DFT results

r2SCAN+rVV10 predicts that a gain peak (mostly the Hf-H stretch of HfH bonded to two Cl and two O) in the infrared difference spectrum (after less before, reacting groups only, field normal to the surface, 20 cm-1 line width) of the step O-HfCl3* + H2 → O-HfHCl2* + HCl (earlier: HfCl4 binds at O-H and loses Cl as HCl) on α-cristobalite SiO2(101) with 4.9 single silanols per nm² (1.6 nm² cell) (remark: not checked against measurements; the product may have lower forms) has an infrared intensity gained (per cell, as that of one line of the same height) of 1.6 km/mol. r2SCAN+rVV10 predicts that a gain peak (mostly the symmetric C-H stretch of CH2 bonded to two C) in the infrared difference spectrum (after less before, reacting groups only, field normal to the surface, 20 cm-1 line width) of the step O-H* + Ru(EtCp)2 → O-Ru(EtCp)* + EtCpH on (0001)-oriented α-Al2O3 with a hydroxylated surface (15.3 bridging OH sites/nm²) (1.4 nm² cell) (remark: not checked against measurements; the product may have lower forms) has an infrared intensity gained (per cell, as that of one line of the same height) of 4.7 km/mol.